Formula  Space group  System  Theory  Remark  Result
NH₂/NH-terminated amorphous Si₃N₄ (4.3 NH₂/nm², 4.3 NH/nm²)  -  reaction NH2* + triazole → C2H2N3* + NH3 (triazole = 1,2,4-triazole), 1.16 nm² surface unit cell  optB88-vdW//r²SCAN+rVV10  not checked against measurements; its edge-sharing tetrahedra may be unusually reactive; one patch of a glass that a learned potential made; the slab has a lower form  ΔE, separated reactants → adsorbed products -0.84 eV; reaction energy from the separated reactants to the separated products -0.36 eV; E_des of the gaseous product 0.48 eV
SiO₂(101) surface (α-cristobalite) bearing 4.9 OH/nm² as single silanols  -  reaction O-Hf(NEtMe)(OH)2* + H2O → O-Hf(OH)3* + HNEtMe (co-reactant's ligand exchange; following O-H* + Hf(NEtMe)4 → O-Hf(NEtMe)3* + HNEtMe and then O-Hf(NEtMe)3* + H2O → O-Hf(NEtMe)2(OH)* + HNEtMe and then O-Hf(NEtMe)2(OH)* + H2O → O-Hf(NEtMe)(OH)2* + HNEtMe; the grafted Hf is bonded to one O and one OH of the surface), surface cell area 1.63 nm²  HSE06-D3(BJ)//r²SCAN+rVV10  r2SCAN+rVV10 missed its lab check on barriers  energy barrier measured from the adsorbed state 0.15 eV; E_TS − E(separated reactants) -0.47 eV; E_a,rev (from adsorbed products) 1.05 eV; overall energy barrier including desorption (largest rise from any state to a later one) 1.01 eV
ZrN  Fm-3m  Mn diffusion via vacancies, on the N sublattice, in a pair with one N vacancy  PBEsol on r²SCAN geometries  not checked against measurements  solute–vacancy binding energy (positive = attractive) 0.05 eV
InGaZnO₄  P2/m  Mn substituting for Ga, ordered cation distribution, stable (not metastable) configuration for each charge state  HSE06  the supercell may bias an open shell's anisotropy; not checked against measurements  strain derivative of the defect formation energy, dE_f/dε, for biaxial tension in the (001) plane, q = -1, E_F at the VBM -115 meV/%; first derivative of the defect formation energy with respect to tensile strain, [100] uniaxial stress, q = -1, Fermi level pinned at the top of the valence band -14 meV/%